With r²SCAN ΔSCF on r²SCAN+rVV10 geometries, we obtain for a surface Ru atom (bonded to H and 9 Ru, and to C of the adsorbate; level with the adsorbate-free surface's top heavy atom) beside intact adsorbed CH2 on clean Ru(0001) (adsorbed at a surface density of 0.99 × 10¹⁴ per cm²) a binding energy of the Ru 3d5/2 photoemission line (zero at the Fermi level, calibrated using one measured line) of 279.81 eV, a Ru 3d5/2 core-level shift with respect to the substrate line of -0.18 eV, an initial-state contribution to the Ru 3d5/2 core-level shift relative to the substrate peak of -0.16 eV and a ΔBE_final(Ru 3d5/2) vs. substrate peak of -0.02 eV.